Within r2SCAN+rVV10, Hf8B2As2Te5 (space group #166) is found to have a magnetization M of 0.00 μB/atom.

HoLuS3 (space group R3) was studied in r2SCAN+rVV10 (remark: 4f moments left out), where its magnetization M equals 0.00 μB/atom.

MnNi4Al (space group Cmcm) was studied in GGA-PBE, where its magnetization M equals 0.74 μB/atom.

NaCaLuF6 (space group #143) was studied in r2SCAN0, where its magnetization M equals 0.00 μB/atom.

CsBaAsP6 (space group #11) was studied in r2SCAN+rVV10, where its magnetization M equals 0.00 μB/atom.

Cu2PdCl4 (space group C2/m) was studied in HSEsol, where its magnetization M equals 0.00 μB/atom.

RbSnAs (space group #186) was studied in GGA-PBE, where its magnetization M equals 0.00 μB/atom.

Tb5Ga3 (space group I4/mcm) was studied in r²SCAN (remark: 4f moments left out), where its magnetization M equals 0.00 μB/atom.

SrHf2O4F2 (space group #60) was studied in r2SCAN+rVV10, where its magnetization M equals 0.00 μB/atom.

K3NiOTe (space group #11) was studied in r²SCAN, where its magnetization M equals 0.00 μB/atom.

Within r2SCAN+rVV10, Cs2AgCrI6 (space group #225) is found to have a magnetization M of 0.00 μB/atom.

NH4VCl3 (space group #147) was studied in r2SCAN+rVV10, where its magnetization M equals 0.00 μB/atom.

RaCuBS3 (space group #12) was studied in r²SCAN, where its magnetization M equals 0.00 μB/atom.

Within r2SCAN+rVV10, TlOF (space group #63) is found to have a magnetization M of 0.00 μB/atom.

Within GGA-PBE, Cs2PdO2 (space group Immm) is found to have a magnetization M of 0.00 μB/atom.

Within r²SCAN, CrB3Se6 (space group #176) is found to have a magnetization M of 0.30 μB/atom.

Within r²SCAN, NaCuVS3 (space group Pnma) (remark: the magnetic order is undecided) is found to have a magnetization M of 0.17 μB/atom.

TlCoCl3 (space group R-3c) was studied in r2SCAN+U, where its magnetization M equals 0.00 μB/atom.

B3AsO6 (space group #5) was studied in r²SCAN, where its magnetization M equals 0.00 μB/atom.

K2Lu2MnO5 (space group #160) was studied in r²SCAN, where its magnetization M equals 0.00 μB/atom.

RbCoAlAs2 (space group #131) was studied in r2SCAN+rVV10, where its magnetization M equals 0.00 μB/atom.

CaMn2P2 (space group P-3m1) was studied in r²SCAN, where its magnetization M equals 0.00 μB/atom.

Within r2SCAN+rVV10, CaNi3 (space group R-3m) is found to have a magnetization M of 0.26 μB/atom.

PdPtTe3 (space group #166) was studied in vdW-DF3-opt2, where its magnetization M equals 0.00 μB/atom.

KBaLaVO5 (space group #85) was studied in r²SCAN, where its magnetization M equals 0.00 μB/atom.

YbPdZn (space group Pnma) was studied in r²SCAN, where its magnetization M equals 0.00 μB/atom.

BaAg2P4 (space group #70) was studied in r²SCAN, where its magnetization M equals 0.00 μB/atom.

Within r2SCAN+U, YCrGeO5 (space group #15) is found to have a magnetization M of 0.00 μB/atom.

Within HSE, HgAl2CrF8 (space group Cmmm) is found to have a magnetization M of 0.00 μB/atom.

Na5LiBi2 (space group #187) was studied in r2SCAN+rVV10, where its magnetization M equals 0.00 μB/atom.

Within r²SCAN, LiLu2CuTe4 (space group P3m1) is found to have a magnetization M of 0.00 μB/atom.

V2Be3As (space group P63/mmc) was studied in r²SCAN, where its magnetization M equals 0.00 μB/atom.